First-principles data

compound & symmetry & system & theory & integrated infrared intensity per unit volume over the 50–140 cm⁻¹ region [km/mol per Å³] & ω$_{max}$(Γ) without LO-TO splitting [cm⁻¹] \\
\hline
rhombohedral Sc$_3$LuLi$_4$C$_2$O$_4$ & R$\bar{3}$m & window: 50 140 & DFT (r2SCAN) & 0.00 & 709 \\